At the AM05 level, a Se(As) center in Sc3AsTe3 in P2_1/m (1-in-4 replacement) shows a DOS within ~0.4 eV of EF of 0.247 states/eV per atom.
At the DFT-r2SCAN level, W substituting for In in Ni3In in Pm-3m (1 in 8) shows a cell length a of 3.681 Å, a mean dopant-site bond length (CN = 12) of 2.532 Å and a relative change in volume per atom of -1.401 %.
According to MACE-MPA-0 (machine-learned potential), MgNi2Ga in P4/mmm has a K0 of 109 GPa.
At the DFT-HSE06 level, the (010) YCuSTe surface in P2_1/c (11.0-Å-thick slab) shows an E_vac − E_CBM of 4.51 eV.
At the PBEsol+DMFT level, CuAu-type NiPt shows a largest local d moment surviving at long times in the paramagnet of 0.325 Bohr magnetons and a largest instantaneous d-shell magnetic moment of 1.066 Bohr magnetons.
At the DFT-r2SCAN level, the (11-20) surface of BaLa2Co in R-3m (4.0 Å film) shows a DOS within ~0.2 eV of EF of 1.340 states/eV per atom.
At the DFT-r2SCAN level, a (100) film of WMoCr (approximately 9 Å thick, indexed in the ordered unit cell, with Fe on the outermost Cr sites) shows a DOS within ~0.2 eV of EF of 0.710 states/eV per atom, a spin polarization near the Fermi level of -8.28 % and a maximum spin magnetic moment on a single atom of 2.401 Bohr magnetons.
At the SOGGA level, P substituting for Se (site 2 of 3) in La3MnGaSe7 in P63 (1 in 28) (remark: not the ground state) shows a total spin magnetic moment of the cell of 19 Bohr magnetons and a maximum spin magnetic moment on a single atom of 4.144 Bohr magnetons.
According to MACE-MPA-0 (machine-learned potential), Co6AlAgCu6 in Pm has a VRH shear modulus G of 56.50 GPa, a Hill Young's modulus EH of 150.0 GPa, a largest normal-mode wavenumber at the simulation cell's Brillouin-zone center of 381.0 cm-1, a mixing enthalpy with respect to R3m Co3AgCu3 and R3m Co3AlCu3 of -26.46 meV/atom, a Poisson's ratio (Hill) of 0.327 and a polycrystalline P-wave velocity of 5.089 km s⁻¹.
According to DFT-r2SCAN, the (100) surface of PdCrO4 in I41md (9.5 Å film) has a surface energy of 0.87 J/m2.
At the DFT-HSE06 level, the (11-20) CsRbAuCl surface in R3m (12.0-Å-thick slab) shows a calculated band gap Eg of 3.13 eV.
According to DFT-PBEsol, BaRuRhP2 in I-4m2 has an atomic volume of 19.3 A^3/atom.
At the DFT-r2SCAN level, a neutral Al vacancy (site 4 of 5) in Ga2Al5As7 in R3m (42-atom cell) shows an average outward displacement of the defect's nearest neighbors of -0.149 Å and a largest displacement of a host atom of 0.162 Å.
According to DFT-r2SCAN, a Ca(Mg) center in MgTiF6 in Fm-3m (1-in-8 replacement) has a cell length a of 7.643 Å, a mean dopant-site bond length (CN = 6) of 2.202 Å and a relative change in volume per atom of -1.726 %.
At the DFT-PBEsol level, the (100) UPTe surface in I4/mmm (6.0-Å-thick slab) shows a surface energy of 1.17 J/m2.
At the DFT-PBEsol level, the (010) LaSb2 surface in P2_1/c (14.5-Å-thick slab) shows a surface energy of 0.73 J/m2.